First-principles data

Formula  Symmetry  Case  Functional  Remark  max. atomic spin moment ms [μB]
Ge₂OF₄  Cc  neutral hydrogen interstitial, 28-atom cell  HSE06  doubtful: the result may have an error that comes from the set-up or the analysis  0.174